Simulation summary

| formula | symmetry | case | method | remark | result |
|---|---|---|---|---|---|
| Ni2GeSi | Pmm2 | neutral H interstitial, 32-atom cell | PBE | - | density of states within about 0.4 eV of the Fermi level 0.448 states/eV per atom |
| Au5CuSn6 | P-3m1 | Zn atom occupying an Au lattice site (site 2 of 3), x_Zn = 20% | PBE | - | density of states within about 0.4 eV of the Fermi level 0.357 states/eV per atom |
| TaSiC2 | P63mc | neutral C interstitial, 32-atom cell | PBE | - | density of states within about 0.4 eV of the Fermi level 0.325 states/eV per atom |
| L11 PtCu | - | - | PBEsol | - | density of states within about 0.4 eV of the Fermi level 0.514 states/eV per atom |
| LiMg2Pt | Fm-3m | - | optB88-vdW | - | density of states within about 0.4 eV of the Fermi level 0.328 states/eV per atom |
| Hf3ZrTe5Se3 | Cm | - | PBE | - | density of states within about 0.4 eV of the Fermi level 0.211 states/eV per atom |
| HfPtSe2Te2 | P3m1 | neutral interstitial Te, 24-atom simulation cell | r2SCAN+rVV10 | - | density of states within about 0.4 eV of the Fermi level 0.311 states/eV per atom |
| Nb2Rh5Cu2Al5 | P4mm | - | PBE | - | density of states within about 0.4 eV of the Fermi level 0.447 states/eV per atom |
| AlAg | P4/mmm | neutral Al vacancy (next to 4 Ag and 8 Al), 24-atom cell | r2SCAN | doubtful | density of states within about 0.4 eV of the Fermi level 0.266 states/eV per atom |
| BaNbS3 | P6_3/mmc | - | LDA | doubtful | density of states within about 0.4 eV of the Fermi level 0.318 states/eV per atom |
| Mg6GaSb | Pmm2 | - | optB88-vdW | - | density of states within about 0.4 eV of the Fermi level 0.431 states/eV per atom |
| titanium (Ti) | Im-3m | - | PBE | - | density of states within about 0.4 eV of the Fermi level 2.291 states/eV per atom |
| AgAl3 | P4/mmm | Si atom occupying an Al lattice site (next to 4 Ag and 8 Al), doped with 4.17% silicon and biaxially strained by -1% in the (001) plane | RPBE+D3 | - | density of states within about 0.4 eV of the Fermi level 0.308 states/eV per atom |
| NbSnSe4 | P2/m | - | PBE | - | density of states within about 0.4 eV of the Fermi level 0.415 states/eV per atom |
| TaMoCo6 | P4/mmm | - | PBE | - | density of states within about 0.4 eV of the Fermi level 0.922 states/eV per atom; spin polarisation near the Fermi level -7.54 %; largest spin moment on one atom 0.277 μB |
| AlRe3 | Fm-3m | - | PBE | - | density of states within about 0.4 eV of the Fermi level 0.692 states/eV per atom |
| Cu2Al3 | I4/mmm | Ge substituting for Al (next to 8 Al and 4 Cu), 1 in 15 | r2SCAN | - | density of states within about 0.4 eV of the Fermi level 0.308 states/eV per atom |
| gold (Au) | Fm-3m | neutral lattice vacancy, 27-atom simulation cell | PBE | doubtful: the k-mesh, or the interpolation on it, may be too coarse | density of states within about 0.4 eV of the Fermi level 0.358 states/eV per atom |
| CoAgAl2 | P4/mmm | - | PBEsol | - | density of states within about 0.4 eV of the Fermi level 0.377 states/eV per atom; spin polarisation near the Fermi level 2.79 %; largest spin moment on one atom 0.521 μB |
| ScTaB4 | Pmmm | neutral H interstitial defect, 24-atom simulation cell | optB88-vdW | - | density of states within about 0.4 eV of the Fermi level 0.141 states/eV per atom |
| CoCuSi4 | R-3m | Ge atom occupying a Si lattice site (10-fold site), +4.5% (0001) biaxial strain ({111} of the parent cubic lattice), 1 out of 16 replaced | PBE | - | density of states within about 0.4 eV of the Fermi level 0.340 states/eV per atom |
| Fe2CoNiB4 | Pm | - | PBE | - | density of states within about 0.4 eV of the Fermi level 0.569 states/eV per atom; spin polarisation near the Fermi level -37.70 %; largest spin moment on one atom 0.854 μB |
| HfMoN2 | P-6m2 | Zr atom occupying a Hf lattice site, x_Zr = 25% | revTPSS | - | density of states within about 0.4 eV of the Fermi level 0.283 states/eV per atom |
| LaRu2Si2 | I4/mmm | neutral Si-on-Ru antisite, 25-atom simulation cell | r2SCAN | - | density of states within about 0.4 eV of the Fermi level 0.512 states/eV per atom |